First-principles data

1. 4H-SiC in P63mc, As on Si's site next to interstitial C, 4H polytype, charge 0, spin 1/2, on the hexagonal site of Si, about Cs symmetry, nucleus: C with 4 Si at 1.85 to 1.89 Å, 3.72 Å from the atom with the most spin, mean of 2 alike: hybrid DFT (HSE06) ¹³C hyperfine tensor eigenvalue with the smallest absolute value 22.7 MHz, ¹³C hyperfine principal value A_2 (intermediate in magnitude) 22.8 MHz, largest-magnitude principal component of the carbon-13 HFC tensor 29.6 MHz, part of the ¹³C hyperfine constant a_iso due to core-electron spin polarization -1.78 MHz